DFT results

dissociation of adsorbed HCl into adsorbed Cl and H on Al/Ni-terminated NiAl(110) by r²SCAN+rVV10//rev-vdW-DF2 (remark: not checked against measurements) → reaction energy at infinite separation of the adsorbed species -1.40 eV
TiSi2 (space group Cmcm), interstitial C by r²SCAN → defect relaxation volume (216-site supercell) 10.7 Å^3, shortest defect–Si distance 1.89 angstrom, QTAIM charge of the C defect atom -2.61 e
amorphous MoO3 with 4.1 OH per nm² (a model of molybdenum's native oxide), reaction Ru(tmm)(CO)3 → C7H5O3Ru* + H* (by C-H scission; Ru(tmm)(CO)3 = tricarbonyl(trimethylenemethane)ruthenium), 1.46 nm² cell by rev-vdW-DF2//r²SCAN+rVV10 (remark: not checked against measurements; one patch of a glass that a learned potential made) → reaction energy with the products still adsorbed, referenced to the separated reactants -0.83 eV
uncovered (111) face of CoSi2 with a terminal silicon–cobalt–silicon trilayer, C atom (in CH3Cl2Si; bonded to 3 H and Si) of reacted SiMeCl3 (split into CH3Cl2Si (on Co and Si) and Cl (on Co and Si)), surface coverage 0.91 nm⁻² by RPBE ΔSCF on r²SCAN+rVV10 geometries (remark: its lab check passed, but had no case like this; other products may be lower) → C 1s core-electron binding energy (CEBE) from EF on a scale anchored to one measured line 283.88 eV
H_i in a-Ga-Zn-O (Ga:Zn = 1:2), 156-atom supercell, sample 4, EF at the CBM, referenced to ½H2 by r²SCAN (remark: a learned potential made the glass; not checked against measurements) → site-minimum formation energy, charge +1 -0.97 eV, defect formation energy at the lowest-energy site (q = -1, only the hydride counted for q = -1) 0.43 eV
hydroxylated (0001) slab of wurtzite ZnO (bridging OH: 5.6 nm⁻²), surface O atom (bonded to H and 2 Zn; accepting an H bond from O; 0.2 Å above the adsorbate-free surface's top heavy atom; one of 2 alike) beside reacted InMe3 (split into C2H6In (on O) and CH3 (on Zn)), surface coverage 0.92 nm⁻² by r²SCAN+rVV10 (remark: the slab has an unscreened polarization field; other products may be lower) → bonded O–H distance 0.96 angstrom, smallest bond length d(O–Zn) 2.05 angstrom, largest bonded O–Zn distance 2.06 angstrom, length of the hydrogen bond accepted from oxygen, measured between H and the acceptor 2.09 angstrom
amorphous In-Ga-O with In:Ga = 1:5, Ga atom (neighbours O at 1.85, 1.90, 1.91, 1.98 and 2.13 Å; nearest metal Ga at 2.91 Å; 5.05 Å from the defect) at an O vacancy holding one H (charge 0; as H on metal; the missing O was bonded to 1 In and 3 Ga; nearest metals Ga at 1.9 Å, Ga at 2.1 Å, In at 2.3 Å, Ga at 2.3 Å and In at 3.5 Å) by r²SCAN (remark: a learned potential made the glass; it may ionize in a larger cell; this form is never the stable one in HSE06) → s-like net spin within the atom's PAW radius 0.007 electrons, spin-up minus spin-down p occupancy of the atom's PAW sphere 0.006 electrons, d contribution to the atomic spin moment inside the PAW sphere 0.001 electrons
β-Ga2O3 (space group C2/m), N on O's site next to interstitial H, in its lowest form at each charge by r²SCAN (remark: the pair may not be bound; its two charges lie on unlike sites or axes; one charge would lose its carrier to a band; not checked against measurements) → E(3+/2+) - E_VBM -0.04 eV, pressure coefficient of ε(+3/+2) − EV -8 meV/GPa, pressure coefficient of the energy separation from the (+3/+2) level up to the CBM 53 meV/GPa
HfCp2Me2 adsorbed on TiN(111), with a full layer of NH in the places of the next N, not dissociated, surface concentration 1.08E14 cm-2 by r²SCAN+rVV10 (remark: an idealized termination) → substrate deformation energy E_def,sub 0.04 eV, adsorbate deformation energy 0.00 eV, adsorbate-slab interaction energy, excluding deformation energies -0.78 eV, ΔEc,nl on adsorption (nonlocal dispersion term) -0.60 eV
AlPtZr (space group P-62c), r2SCAN lattice parameters and atomic positions by HSE06 + Boltzmann transport with a constant mean free path (remark: the same calculation in r2SCAN missed its lab check; so anisotropic that a polycrystal's value can lie far from the mean) → ordinary Hall effect (OHE) coefficient in a weak a-axis magnetic field at 295 K (negative for electrons) 4.72 ×10⁻¹⁰ m³/C, ordinary Hall coefficient R0 in the low-field limit (T = 295 K, H ∥ c, negative for electrons) 14.5 ×10⁻¹⁰ m³/C, low-field ordinary Hall constant at 295 K, averaged over field directions (positive if hole-like) 7.97 ×10⁻¹⁰ m³/C
pristine Cu(111), ordered monolayer of the phosphonic acid C18H39O3P (R-PO(OH)2 → RPO3H* + ½ H2, R = octadecyl), 4.55 × 10¹⁴ molecules/cm², 1 per cell by optB88-vdW on rev-vdW-DF2 geometries (remark: this kind of calculation missed its lab check; such changes were mostly too negative; noisy by about 0.05 eV) → work function change upon coating -0.96 eV
amorphous Al2O3 with 7.2 OH per nm², 1,2-ethanedithiol adsorbed, 1.11 nm² cell by r²SCAN+rVV10 (remark: not checked against measurements; one patch of a glass that a learned potential made; the slab has a lower form) → molecular adsorption energy, E(surface + molecule) − E(surface) − E(molecule) -1.06 eV